Simulation summary

compound & symmetry & system & theory & remark & result \\
\hline
baddeleyite-type HfO$_2$ & - & pair made of Sr replacing Hf and Sn replacing Hf ($\mathrm{Sr_{Hf}}$–$\mathrm{Sn_{Hf}}$), charge -1, spin 1/2, about C1 symmetry, nucleus: O with 1 Sn at 1.99 Å, 1 Hf at 2.08 Å, 1 O at 2.12 Å and 1 Sr at 2.44 Å, 2.12 Å from the atom with the most spin & HSE06 & this charge is never the stable one & ¹⁷O A$_{iso}$ -56.6 MHz; anisotropic ¹⁷O hyperfine coupling constant b (A∥ = a + 2b) -73.9 MHz; eQV_zz/h at the ¹⁷O nucleus 6.76 MHz; asymmetry parameter η 0.75; ∫(ρ↑ − ρ↓) dV over the atom's Voronoi cell 0.450 electrons; net s-electron spin within the atom's projector augmented-wave sphere 0.010 electrons \\
monoclinic ZrO2 & P21/c & F on O's site next to N on O's site, charge +1, spin 1/2, on the O site with 3 Zr at a mean 2.09 Å and the O site with 3 Zr at a mean 2.09 Å, about C1 symmetry, nucleus: O with 3 Zr at 2.06 to 2.15 Å, 2.87 Å from the atom with the most spin & r²SCAN on HSE06 geometries & this charge is never the stable one; in a test radical the isotropic part was over 25% off the all-electron value & ¹⁷O A$_{iso}$ -5.72 MHz; anisotropic ¹⁷O hyperfine coupling constant b (A∥ = a + 2b) -4.09 MHz \\
ordered Hf$_{0.5}$Zr$_{0.5}$O$_2$ & Pc & pair made of Y replacing Hf and Al replacing Hf ($\mathrm{Y_{Hf}}$–$\mathrm{Al_{Hf}}$), polar orthorhombic phase, Hf and Zr in alternate (001) planes, charge -1, spin 1/2, about C1 symmetry, nucleus: O with 1 Al at 1.90 Å, 1 Zr at 2.33 Å and 1 Y at 2.56 Å, with the most spin & PBEsol on HSE06 geometries & this charge is never the stable one & ¹⁷O A$_{iso}$ -30.0 MHz; anisotropic ¹⁷O hyperfine coupling constant b (A∥ = a + 2b) -86.7 MHz; eQV_zz/h at the ¹⁷O nucleus -8.57 MHz; ∫(ρ↑ − ρ↓) dV over the atom's Voronoi cell 0.578 electrons \\
α-Al$_2$O$_3$ & - & Mo replacing Al ($\mathrm{Mo_{Al}}$), charge -1, spin 1, about C3 symmetry, nucleus: O with 4 Al at 1.85 to 1.98 Å, 3.8 Å from the atom with the most spin, mean of 3 alike & PBEsol on HSE06 geometries & - & ¹⁷O A$_{iso}$ -1.42 MHz; anisotropic ¹⁷O hyperfine coupling constant b (A∥ = a + 2b) -0.23 MHz; eQV_zz/h at the ¹⁷O nucleus 2.22 MHz; ∫(ρ↑ − ρ↓) dV over the atom's Voronoi cell 0.001 electrons \\